Simulation summary

crystal	system	theory	remark	quadrupole coupling C_Q of ⁶⁷Zn [MHz]
amorphous InGaZnO4 generated with a cooling rate of 3 K/ps	Zn atom (bonded to 4 O; 2.80 Å from the defect) at an O vacancy (charge +2; the missing O was bonded to 3 In; nearest metals In at 2.2 Å, In at 2.3 Å, In at 2.4 Å, Zn at 2.8 Å and Ga at 3.4 Å)	HSE06 on r2SCAN geometries	such values missed their lab check; a learned potential made the glass; includes a lasting rearrangement of the glass	19.4